DFT results

| Crystal | Case | Theory | Result |
|---|---|---|---|
| α-cristobalite SiO2(101) slab with 4.9 single Si–OH groups per square nanometer of surface | reaction Zr-O-H* + LaCp3 → Zr-O-La(C5H5)2* + CpH (next cycle's ligand exchange; following O-H* + ZrCl4 → O-ZrCl3* + HCl and then O-ZrCl3* + H2O → O-ZrCl2(OH)* + HCl and then O-ZrCl2(OH)* + H2O → O-ZrCl(OH)2* + HCl and then O-ZrCl(OH)2* + H2O → O-Zr(OH)3* + HCl; the grafted Zr is bonded to one O and one OH of the surface), lateral cell size 1.63 nm² | r2SCAN+rVV10 | TS bond length of the new H-C bond 1.35 angstrom; TS bond length of the new La-O bond 2.41 angstrom; TS bond length of the scissile O-H bond 1.32 angstrom; La-C distance at the transition state (a bond that the reaction breaks, shortest of 5) 2.92 Å; La-C distance at the transition state (a bond that the reaction breaks, longest of 5) 3.03 Å; lower bound on the imaginary barrier frequency ω‡ 1113 cm^-1 |
| hydroxylated hexagonal La2O3(0001), with 10.0 OH per nm² | reaction O-H* + O-La(iPrCp)2* → (O)2La(iPrCp)* + iPrCpH (later ligand exchange; following O-H* + La(iPrCp)3 → O-La(iPrCp)2* + iPrCpH; the grafted La is bonded to one O and two OH of the surface), 1.20 nm² cell | r2SCAN+rVV10 | transition-state interatomic distance of the H–C bond made in the reaction 1.23 angstrom; d(O–H) at the TS (bond cleaved) 1.50 angstrom; TS bond length r(La–C), shortest of 5 bonds broken in the reaction 3.16 angstrom; TS bond length r(La–C), longest of 5 bonds broken in the reaction 3.59 angstrom; lower-bound estimate of the transition structure's imaginary frequency 360 cm^-1 |